Calculated properties

r2SCAN meta-GGA run on regular Si-Si bond with added 2 F near the interface of SiO2 on relaxed Si0.25Ge0.75(001), 0.7 Å into the Si0.25Ge0.75 from interface 2 (remark: one site in one model; shallow levels aren't counted) finished: equilibrium defect charge state across the full band gap of Si0.25Ge0.75 = 0.00 e